First-principles data

We ran r2SCAN+D3(BJ)-ATM on AsCa4ClSSe (space group No. 119) (uniaxial strain ∥ [100]: +1%) and found that its static relative permittivity is 11.8.
We ran MS2 on AgCuHgSe4Sn (space group No. 82) (remark: doubtful: it includes the strain energy of another functional's geometry) and found that its ΔHf is -0.21 eV per atom.
We ran r2SCAN+D3(BJ) on AlTe (aluminium monotelluride) (space group No. 166) and found that its static relative permittivity is 8.5.
We ran rSCAN on GeSi3 (space group P-4m2) (+1.5% biaxial strain in the (001) plane) and found that its strain energy Es is 4.965 meV/atom and its mean in-plane stress σ∥ (positive = tensile) is 2.510 GPa.